formula & space group & measured & functional & result \\
\hline
Mg7LaKAs6 & R3, rhombohedral & - & r²SCAN & average volume per atom 23.9 A^3/atom \\
AlYF6 & R-3, rhombohedral & - & r²SCAN & E_f -4.14 eV per atom \\
Na2LiGaP2 & P-4m2 & - & HSEsol & calculated E_gap 1.33 eV \\
Mo2CaBaO8 & P2/c, monoclinic & - & HSE06 & calculated E_gap 5.19 eV \\
Mn3NiLiF12 & Fdd2, orthorhombic & - & r2SCAN+U & D_calc 3.76 g/cc \\
InMgLa6C2 & Pmc21, orthorhombic & - & r2SCAN+rVV10 & average volume per atom 29.0 A^3/atom \\
P & I41/amd, tetragonal & P (P4 molecular solid): density 1.82 g/cm³ (298 K); P (phase not stated): cohesive energy 331 kJ/mol (atomization enthalpy at 0 K) & r2SCAN+rVV10 & D_calc 3.45 g/cc; formation energy with respect to competing phases 470 meV atom⁻¹; cohesive energy of the solid 3.08 eV per atom; density of states at the Fermi level 0.35 per eV per atom \\
Sr7V2O6(PO4)2P2 & P-3m1 & - & r2SCAN+U & E_f -2.81 eV per atom \\
cubic antiperovskite Mg3SbN & - & - & r²SCAN & D_calc 4.23 g/cc; formation energy with respect to competing phases -37 meV atom⁻¹; cohesive energy of the solid 3.25 eV per atom \\
olivine Mn2GeS4 & - & ordered moment 4.7 μB (orthorhombic, for Mn, 4.2 K) & r2SCAN+rVV10 & maximum local magnetic moment 4.32 Bohr magnetons; J_s 0.00 T; energy advantage of parallel spin alignment over the best alternative arrangement -72 meV per magnetic atom \\
Os2Mn4Ti3Si3 & Imm2, orthorhombic & - & PBE & D_calc 9.01 g/cc; formation energy with respect to competing phases 64 meV atom⁻¹; cohesive energy of the solid 5.69 eV per atom; density of states at the Fermi level 0.63 per eV per atom \\
VHf3Te2 & C2/m, monoclinic & - & r2SCAN+rVV10 & net magnetization 0.00 μB per atom \\